DFT results

Sc2OsNi (P4/mmm, #123) by r2SCAN meta-GGA => mass density 8.759 g/cm^3, average distance from each atom to its closest neighbor 2.751 Å, lattice constant a 3.212 Å, c-axis lattice parameter 6.226 Å, average nearest-neighbor distance at the 8-coordinate Os site 2.748 Å
Zr6In2N (P4/mmm, #123) by PET-OMat-S (machine-learned potential) => ΔHf -0.62 eV atom⁻¹
Co3Pt8 (C2/m), on the lattice of Co3Ni8 by DFT (PBEsol) => average DOS within approximately ±0.4 eV of the Fermi level 1.004 states/eV per atom, degree of spin polarisation around EF -5.60 %, largest local magnetic moment (spin contribution) 1.363 μB
GaB4AsSb4 (Cm), -3.6% biaxial strain in the (001) plane by r2SCAN meta-GGA => maximum first-shell As–neighbour separation r_max 2.154 Å, relative change in the (001) interplanar spacing 2.214 %